alpha-Al2O3 (R-3c), P on Al's site, neutral, averaged over directions by PBEsol (partly with r²SCAN force constants) + T-matrix and Boltzmann transport (remark: the same calculation in r2SCAN missed its lab check) → defect density required to reduce the lattice thermal conductivity by 10% at 300 K 3.6e+19 per cm³, defect density required to reduce the lattice thermal conductivity by 50% at 300 K 6.5e+20 per cm³
amorphous SiO2 with 4.1 OH per nm², C atom (in a molecule with no bond to the surface; bonded to 3 C and Ru; one of 3 alike) of intact adsorbed (2,4-dimethylpentadienyl)(ethylcyclopentadienyl)ruthenium, coverage 0.69 per nm² by PBEsol ΔSCF on r²SCAN+rVV10 geometries (remark: not checked against measurements; one small patch, and a learned potential made the glass; the surface is metastable, as it has a lower form) → core-level C 1s binding-energy shift (relative to C bonded to 3 C and Ru in gaseous Ru(EtCp)(dmpd), 1.43, 1.43, 1.50 and 2.15 Å from its heavy neighbours) 0.14 eV
splitting of surface-bound Ta(NH₃)F₅ into surface-bound TaF₅ and NH₃ on the nitrogen-terminated (10-11) face of the epsilon phase of TaN by RPBE//rev-vdW-DF2 (remark: this method puts whole depositions too far uphill) → reaction energy with each species adsorbed separately -0.54 eV
polar orthorhombic (Pca21) HfO2 with Gd on 3.12% of the cation sites and F on 1.56% of the anion sites, stress-free, one quasi-random Hf31GdO63F cell, single domain, axis 1 the long one and 3 along the polarization as counted from fluorite by DFT-r2SCAN (remark: not checked against measurements) → piezoelectric charge coefficient (d33) -1.7 pm/V, piezoelectric charge coefficient (d31) -3.6 pm/V, piezoelectric charge coefficient (d32) -1.7 pm/V, piezoelectric charge coefficient (d15) -3.3 pm/V, piezoelectric charge coefficient (d24) 6.6 pm/V, piezoelectric strain coefficient d33,f of a laterally clamped film, along c -3.22 pm/V
oxidation of the Ge–Ge bond in the germanium cluster model Ge(OH)₃–GeH₃ by peracetic acid in aqueous solution, with 3 extra water molecules treated explicitly, 1 mol L⁻¹ etchant, oxidation via a multistep mechanism by ωB97M-V/SMD//B3LYP-D4 (remark: this method missed its lab check; ωB97M-V's barriers for Ge and SiGe are far above those from measured etch rates) → ΔG‡(25 °C, largest rise from reactants or any earlier minimum) 120.5 kJ/mol, log10 of the Eyring rate constant per bond (s⁻¹) at 25 °C and 1 M etchant -8.3, log10 k_Eyring (second order, per bond, k in L mol⁻¹ s⁻¹, dilute limit, 25 °C) -8.3
TiN(111), with a full layer of NH in the places of the next N versus amorphous HfO2 with 6.7 OH per nm², initial uptake of tetrakis(dimethylamido)hafnium with no inhibitor, precursor pressure at the surface 10 Pa by transition-state theory on r²SCAN+rVV10 (no better than guessing on published processes) (remark: this method missed its lab check on sticking probabilities; first steps on ideal surfaces, not a film's selectivity; one patch of a glass that a learned potential made; this approach missed its lab check on selectivity) → log10 of the uptake rate on NH-covered TiN over that on HfO2 (150 °C) -7.2, log10 of the uptake rate on NH-covered TiN over that on HfO2 (250 °C) -7.5, log10 of the uptake rate on NH-covered TiN over that on HfO2 (350 °C) -7.7
3C-SiC, C-site Pt, charge state +1, 1 unpaired electron, free-carrier scattering neglected, defect concentration 1 × 10²⁰ cm⁻³ by r²SCAN + T-matrix and Boltzmann transport (remark: this method missed its lab check on dopants that give free carriers; the defect's scattering is probably a little low; leaves out scattering by the defect's spin or reorientation) → kL (T = 200 K) 179 W/m·K, kL (T = 400 K) 133 W/m·K, kL (T = 600 K) 103 W/m·K
polar orthorhombic (Pca21) Hf0.5Zr0.5O2 with Ga on 6.25% of the cation sites and Ta on 6.25% of the cation sites, stress-free, one quasi-random Hf14Zr14Ga2Ta2O64 cell by r²SCAN+rVV10 → ECN(Ga) 5.6, average bond length of Ga 2.017 Å, ECN(Hf) 6.7, average bond length of Hf 2.125 Å, ECN(Zr) 6.7, average bond length of Zr 2.141 Å
insertion reaction MoF₆ + SiCl₂ → Mo(SiCl₂F)F₅ in the gas phase by transition-state theory with Eckart tunneling on PBE0-D3(BJ)//ωB97X-D3(BJ) (remark: the same calculation in ωB97M-V missed its lab check on rates; may be far slower at low pressure) → log₁₀ of the rate coefficient in cm³ molecule⁻¹ s⁻¹ at 100 °C in the high-pressure limit -18.5, log₁₀ of the rate coefficient in cm³ molecule⁻¹ s⁻¹ at 200 °C in the high-pressure limit -17.5, log₁₀ of the rate coefficient in cm³ molecule⁻¹ s⁻¹ at 300 °C in the high-pressure limit -16.9, log₁₀ of the rate coefficient in cm³ molecule⁻¹ s⁻¹ at 400 °C in the high-pressure limit -16.5
TiSi2 (Fddd), (111) surface, outer planes as cut: Si/Ti/Ti/Si at depths of 0.0/0.3/1.3/1.6 Å, axes: 4.8 × 8.3 × 8.5 Å by RPBE//rev-vdW-DF2 (remark: not checked against measurements) → E_vac − EF 3.95 eV; vs measured: TiSi2 (Fddd): work function 3.95 eV
Mg1 O1, O-site C, most stable configuration of each charge state by DD-r²SCAN (remark: the supercell may bias an open shell's anisotropy; not checked against measurements) → rate of change of formation energy with (001) in-plane biaxial tensile strain at charge 0 -108 meV/%, dE_f/dε for uniaxial stress ∥ [110] (ε > 0 in tension, q = 0, min. over orientations) -77 meV/%, strain sensitivity of the defect formation energy under [110] uniaxial tensile stress, signed maximum over orientations (q = 0) -24 meV/%
As1 In1 (#216), Frank partial of interstitial type, partial with b = 1/3⟨111⟩ bounding a (111) stacking fault, ξ ∥ ⟨110⟩, lowest-energy core of those found, dipole supercell with cores 22 Å apart by DFT-r2SCAN (remark: not checked against measurements; the cell has little or no gap, so it may not be converged) → min. bond angle (In core) 81 deg, widest bond angle at the indium core 139 deg
interstitial H in amorphous In-Zn oxide (In:Zn = 2:1), 168-atom sample no. 4, Fermi level at the conduction band minimum, against ½H2 by HSE06 (relaxed in HSE06) (remark: a learned potential made the glass; the activation energy is too high, to judge by measurements) → ΔEf(min) + ΔEm(long-range) for charge state +1 -0.20 eV
MoF₂ on Mo(110) by rev-vdW-DF2 → net atoms-in-molecules (AIM) charge of the adsorbate -0.73 e, change in work function due to adsorption of one adsorbate per 1.12 nm² -0.10 eV, maximum harmonic vibrational wavenumber of the adsorbate 502 cm⁻¹
the gas-phase ligand exchange Ir(acac)(CO)2 + SiH2Cl2 → IrCl(CO)2 + SiH2ClOC(CH3)(CHC(CH3)(O)), acac: acetylacetonate by r²SCAN-D4//ωB97X-D3(BJ) (remark: not checked against measurements) → singlet TS enthalpy at 298 K with respect to the isolated reactants (step 1 of 2) 84.7 kJ/mol
amorphous carbon-doped silicon oxide (SiCOH) with a methyl/Si molar ratio of two thirds (represented by Si₂₇C₁₈O₄₅H₅₄), one CH4 molecule, at the saddle point for passage through one cell's bottleneck, whose centre lies 1.4 Å from the closest atom of the undistorted glass network, closest approach 2.01 Å between H and H by r²SCAN+rVV10 (remark: the glass is a bond-switching model; what the saddle joins is unconfirmed; the barrier is only a lower bound for its path; one of the path's saddles is unconfirmed, so the barrier may be too low; a lower path may be missing) → largest harmonic wavenumber of the guest species with the host immobilized 3180 cm⁻¹, 2nd highest harmonic eigenfrequency of the guest with the glass immobilised 3160 cm⁻¹, 3rd highest harmonic normal-mode frequency of the gas species with the glass network fixed 3130 cm⁻¹, 4th highest guest harmonic frequency in the frozen-host approximation 3030 cm⁻¹, 5th highest guest harmonic frequency in the frozen-host approximation 1550 cm⁻¹, 6th highest guest harmonic frequency in the frozen-host approximation 1550 cm⁻¹
Rh1 Si1 (#198), free-standing 0.86 nm diameter [110] nanowire, 30 atoms/cell, cell formula Rh₁₅Si₁₅, 300 K, I ∥ wire axis by RPBE on rescaled r²SCAN geometries (remark: not checked against measurements; functionals differ widely on its moments; the k-mesh may miscount a channel) → G_ball 1.42 G₀, G_ballistic/A 0.185 ×10¹⁵ S/m², area-normalized ballistic conductance relative to bulk 1.78, bulk-normalized conductivity (CRTA, same τ as bulk) 0.804
gaseous CS⁺, doublet, cation of: carbon monosulfide by ωB97X-D3(BJ) → distance between C and S 1.478 Å
the aqueous cleavage of the Si-O bond of Si(NH2)2(OH)-OSiH3 (a cluster model of silicon oxynitride) by H3PO4, 3 further explicit waters, etchant at 1 mol/L, associative path by r²SCAN-D4/SMD//B3LYP-D4 (remark: this method missed its lab check) → G(reactant complex) − G(separated reactants) at 25 °C -21.1 kJ/mol, first transition-state Gibbs energy referenced to infinitely separated reactants (silicon–oxygen bond formation and 3 hydrogen transfers, 25 °C) -6.5 kJ/mol, Gibbs energy change from the separated reactants to the first intermediate (adduct) at 25 °C -39.5 kJ/mol, ΔG‡ of TS2 (2 H transfers) measured from the separated reactants at 25 °C -31.6 kJ/mol, relative Gibbs energy of the adduct INT2 (25 °C, separated reactants as zero) -65.1 kJ/mol, free-energy change at 25 °C on going from the isolated reactants to the third transition state (formation of the Si-O bond) -34.8 kJ/mol
La-Nb co-doped m-ZrO₂ (P21/c), 3.12 cat% La and 3.12 cat% Nb, relaxed lattice parameters and positions (zero stress), one Zr₃₀LaNbO₆₄ SQS, no configurational averaging by DFT-PBEsol → εr^S (static, mean) 21.6, smallest principal static relative permittivity, strain-clamped 17.4, median principal value of the static relative permittivity tensor, constant strain 22.6, highest principal static relative permittivity at constant strain 24.7
GeH₄ adsorbate on a clean NiSi(010) substrate, space group Pnma (No. 62, standard setting), b shortest, intact molecule, surface coverage 0.89 nm^-2 by rev-vdW-DF2 (remark: not checked against measurements; partly dissociated, with a bond stretched by over 18%; the thin slab distorts; the surface is metastable, as it has a lower form; at best metastable, as a reacted form is lower in r2SCAN+rVV10) → binding energy to the surface (negative if bound) -0.71 eV
tetragonal (P42/nmc) HfO2 with La on 12.5% of the cation sites and Mo on 6.25% of the cation sites, stress-free, one quasi-random Hf26La4Mo2O64 cell by DFT (LDA) (remark: not checked against measurements; the tetragonal cell is distorted, and is tetragonal only on average) → shortest axis of the pseudocubic unit cell 5.084 Å, middle pseudocubic lattice parameter 5.095 Å, long-axis lattice parameter of the pseudocubic cell 5.227 Å
a free-standing (001) film of 6 cation layers cut from polar orthorhombic (Pca21) HfO2, polar axis c, with 2 HCl taken up on each face per 26 Å² cell, faces named by its polarization as cut by r²SCAN+rVV10 (remark: not checked against measurements; the film left that phase as it relaxed, and what it became depends on the search) → average bond length in cation layer 1 from the positive polar surface 2.203 Å, average bond length in cation layer 2 from the positive polar surface 2.112 Å, average bond length in cation layer 3 from the positive polar surface 2.111 Å, average bond length in cation layer 4 from the positive polar surface 2.111 Å, average bond length in cation layer 5 from the positive polar surface 2.112 Å, average bond length in cation layer 6 from the positive polar surface 2.203 Å
aqueous complexation reaction [In(H₂O)₆]³⁺ + C₆H₅O⁻ = [In(C₆H₅O)(H₂O)₅]²⁺ + H₂O, ligand, in any protonation state: phenolate by LC-ωPBE-D3(BJ)/SMD//B3LYP-D4 with no outer waters (remark: the same calculation in ωB97M-V/SMD missed its lab check; the method's mean absolute error on like measurements is 8.8 log units) → log10 of the association constant at 25 °C 15.4